First-principles data

monoclinic CdLi2Si [P2/m] by r2SCAN → calculated density 3.90 g/cm3, cohesive energy 2.41 eV atom⁻¹, Fermi-level density of states 0.11 per eV per atom
monoclinic CrF8Os [C2/m] by r²SCAN+U → maximum on-site magnetic moment 2.21 μB, saturation magnetization 0.00 T, energy advantage of parallel spin alignment over the best alternative arrangement -37 meV per magnetic atom
monoclinic ordered K0.5Na0.5AuO2 [C2/m] by r²SCAN+rVV10 → shear modulus 24 GPa, E-modulus 63 GPa
orthorhombic CoFO [P212121] by r²SCAN+U → formation energy from the elements -1.49 eV atom⁻¹
tetragonal BaRb2SnTe4 [I-42m] by the RPA on the volume (on PBEsol's orbitals) → RPA equilibrium volume 39.04 Å³/atom
hexagonal Ga4LiY [P-6m2] by r2SCAN → formation energy from the elements -0.57 eV atom⁻¹
PBr4Cl5 [P1] by r²SCAN+D4 → V/N 32.6 Å³/atom
orthorhombic AuKO2 [Immm] by r²SCAN+rVV10 → calculated density 6.16 g/cm3, cohesive energy 3.51 eV atom⁻¹ [measured: AuKO2 (Pmmm): density 7.06 g/cm³ (X-ray powder diffraction)]
orthorhombic Os8PdW [Amm2] by PBE → net magnetization 0.00 μB/atom
LaRh4As3 [P4/mmm] by r2SCAN → V/N 17.8 Å³/atom
monoclinic Cs3F6Y [P21/c] by r2SCAN → net magnetization 0.00 μB/atom
LiFeTcO4 [Imma] by HSE06 → formation energy from the elements -1.70 eV atom⁻¹
rhombohedral Mg3S5Tm2 [R-3m] by PBE (remark: 4f moments left out) → net magnetization 0.00 μB/atom
orthorhombic BeFe2O4 [Pnma] by r²SCAN+U → maximum on-site magnetic moment 3.98 μB, saturation magnetization 0.00 T, energy advantage of parallel spin alignment over the best alternative arrangement -139 meV per magnetic atom
cubic CoFe2V [F-43m] by r2SCAN → formation energy from the elements -0.10 eV atom⁻¹
orthorhombic perovskite GdO3Ru by r2SCAN → V/N 11.7 Å³/atom
monoclinic CCl2CrMo [P2/m] by r²SCAN+rVV10 → net magnetization 0.00 μB/atom
CsCuCrSe3 [Cmcm] by r2SCAN → formation energy from the elements -0.80 eV atom⁻¹
orthorhombic OPb [Cmcm] by rev-vdW-DF2 → calculated bandgap 1.90 eV [measured: OPb (phase not stated): band gap 2.0 eV]
rhombohedral LiSe2Sm [R-3m] by r²SCAN+rVV10 → V/N 23.9 Å³/atom
TlAlTi2O6 [Cm] by r²SCAN+rVV10 → compression modulus 78 GPa
orthorhombic BiHO6Se2 [Cmc21] by r²SCAN+D4 → V/N 16.7 Å³/atom
Li2UPt2 [I4/mmm] by r2SCAN → net magnetization 0.00 μB/atom
tetragonal CuHLaSi [P4/nmm] by r2SCAN → V/N 16.4 Å³/atom